DFT results

| Crystal | Symmetry | Case | Theory | Remark | Average outward displacement of the defect's nearest neighbors [Å] |
|---|---|---|---|---|---|
| Si$_{3}$CGe$_{2}$ | Cm | neutral Ge antisite on the Si site (next to 1 C), calculated in a cell of 30 atoms | PBEsol | doubtful: the result may have an error that comes from the set-up or the analysis | 0.058 |